HISS + transition-state theory with r2SCAN prefactors run on interstitial H in amorphous In-Zn oxide (In:Zn = 1:2), mean over samples (remark: a learned potential made the glass; the activation energy is too high, to judge by measurements) finished: log10 of the effective defect diffusivity in cm²/s at 100 °C, Fermi level at the conduction band minimum, including trapping at charge -1 = -18.7, log10 of the effective defect diffusivity in cm²/s at 200 °C, Fermi level at the conduction band minimum, including trapping at charge -1 = -14.9, log10 of the effective defect diffusivity in cm²/s at 300 °C, Fermi level at the conduction band minimum, including trapping at charge -1 = -12.5, log10 of the effective defect diffusivity in cm²/s at 400 °C, Fermi level at the conduction band minimum, including trapping at charge -1 = -10.7
HSE06 + transition-state theory with r2SCAN prefactors run on O-site vacancy in 1:1 In:Ga amorphous oxide (cation atomic ratio), mean over samples (remark: a learned potential made the glass; not checked against measurements) finished: log10 D (cm²/s) at 100 °C, q = +2 = -20.4, log10 D (cm²/s) at 200 °C, q = +2 = -16.4, log10 D (cm²/s) at 300 °C, q = +2 = -13.8, log10 D (cm²/s) at 400 °C, q = +2 = -12.0
HSE06 + transition-state theory with r2SCAN prefactors run on interstitial H in amorphous InGaZnO4 (cooled at 270 K/ps), mean over samples (remark: a learned potential made the glass; the activation energy is too high, to judge by measurements) finished: log10 of the effective defect diffusivity in cm²/s at 100 °C, Fermi level at the conduction band minimum, including trapping at charge -1 = -19.1, log10 of the effective defect diffusivity in cm²/s at 200 °C, Fermi level at the conduction band minimum, including trapping at charge -1 = -15.3, log10 of the effective defect diffusivity in cm²/s at 300 °C, Fermi level at the conduction band minimum, including trapping at charge -1 = -12.9, log10 of the effective defect diffusivity in cm²/s at 400 °C, Fermi level at the conduction band minimum, including trapping at charge -1 = -11.2
HSE06 (relaxed in HSE06) + transition-state theory with r2SCAN prefactors run on O-site vacancy in 2:1 In:Zn amorphous oxide (cation atomic ratio), 168-atom supercell, sample 2 (remark: a learned potential made the glass; not checked against measurements) finished: log10 D (cm²/s) at 100 °C, q = +2 = -15.1, log10 D (cm²/s) at 200 °C, q = +2 = -12.1, log10 D (cm²/s) at 300 °C, q = +2 = -10.2, log10 D (cm²/s) at 400 °C, q = +2 = -8.9